Computed values

MgMnVP2O8F2 (space group P-1), neutral O vacancy (site 3 of 4), 30-atom cell, from the pure elements | DFT-HSE06 (remark: doubtful: it includes the strain energy of another functional's geometry) | energy of formation: 4.60 eV
Ga8P7As (space group P1), neutral Ga vacancy (site 2 of 8), 32-atom cell, from the pure elements | DFT (LDA) (remark: doubtful: it includes the strain energy of another functional's geometry) | energy of formation: 4.37 eV
intermetallic Ta4CuGa (space group #124), neutral tantalum-on-copper antisite defect, 24-atom cell, chemical potentials of the pure elements | DFT-PBEsol | energy of formation: 1.62 eV
BaMo6Te8 (barium molybdenum telluride) (space group #148), neutral tellurium vacancy (4-fold site), 30-atom cell, chemical potentials of the pure elements | DFT-r2SCAN | energy of formation: 2.82 eV
CrO12TeW2 (space group #1), neutral tungsten vacancy (5-fold site), 32-atom cell, chemical potentials of the pure elements | DFT-PBEsol | energy of formation: 17.69 eV
intermetallic YRhAl5 (space group #123), neutral helium interstitial, 56-atom cell, chemical potentials of the pure elements | DFT-HSE06 (remark: doubtful: it includes the strain energy of another functional's geometry) | energy of formation: 1.34 eV
WMo3C2 (tungsten molybdenum carbide) (space group #3), neutral molybdenum vacancy (site 1 of 3), 24-atom cell, chemical potentials of the pure elements | DFT-r2SCAN | energy of formation: 2.35 eV
Ca6Mg2N (space group Fm-3m), neutral N vacancy, 36-atom cell, from the pure elements | r2SCAN+D4 | energy of formation: 3.17 eV
TiW6 (space group R-3m), neutral Ti vacancy, 28-atom cell, Ti-rich | r2SCAN+SOC | energy of formation: 4.40 eV
Ge5S2Se2Te (space group Cm), neutral Ge vacancy (next to 1 S, 3 Se and 2 Te), 30-atom cell, from the pure elements | mBEEF (remark: doubtful: it includes the strain energy of another functional's geometry) | energy of formation: -0.05 eV
intermetallic Nb5W (space group #65), neutral niobium vacancy (next to 4 Nb and 4 W), W-rich limit, 24-atom supercell | OFR2 (remark: doubtful: it includes the strain energy of another functional's geometry) | energy of formation: 3.79 eV
intermetallic Mg3Pt12Ag (space group #123), neutral platinum vacancy (site 2 of 5), 32-atom cell, chemical potentials of the pure elements | DFT-r2SCAN | energy of formation: 1.22 eV
PbSnSe2 (lead tin selenide), neutral lead-on-tin antisite defect in a sheet, 36-atom cell, chemical potentials of the pure elements | vdW-DF3-opt2 (remark: doubtful: it includes the strain energy of another functional's geometry) | energy of formation: -0.02 eV
NiTl2OsO6 (space group Fm-3m), neutral Ni vacancy, 40-atom cell, from the pure elements | DFT-r2SCAN (remark: not the ground state) | energy of formation: 2.59 eV
intermetallic Ir5RhAl6 (space group #65), neutral rhodium-on-iridium antisite defect (site 2 of 3), 36-atom cell, chemical potentials of the pure elements | DFT-HSE06 (remark: doubtful: it includes the strain energy of another functional's geometry) | energy of formation: -0.39 eV
Nb3WV2C6 (niobium tungsten vanadium carbide) (space group #6), neutral niobium vacancy (site 3 of 3), 24-atom cell, chemical potentials of the pure elements | DFT-r2SCAN | energy of formation: 4.10 eV